DFT results

PET-OMat, harmonic, on a structure that the potential relaxed and DFT didn't predicts that zinc blende mercury(II) selenide (F-43m) has a TO phonon frequency at Γ of 115 cm^-1. As measured, it has a zone-centre TO phonon of 130 cm⁻¹.
DFT-PBEsol predicts that cubic barium zirconium oxide (Pm-3m) (remark: the highest polar mode's) has a TO phonon frequency at Γ of 502 cm^-1.